Calculated properties

With HSE06 on r2SCAN geometries, we obtain for F-43m 3C-SiC with In impurities filling 3.7% of the C sites (N_In = 1.8×10²¹ cm⁻³) (periodic dopants in charge state q = 0, undoped lattice parameters from r2SCAN, w/o SOC) (remark: not checked against measurements) a calculated mean energy of the lowest minority-spin In p level in the gap (above the valence band edge) of 1.11 eV, a calculated bottom of the lowest minority-spin In p level in the gap (above the valence band edge) of 1.08 eV, a calculated top of the lowest minority-spin In p level in the gap (above the valence band edge) of 1.14 eV, a filling of the lowest minority-spin In p level in the gap of 100 % and a share on In of the lowest minority-spin In p level in the gap of 37 %.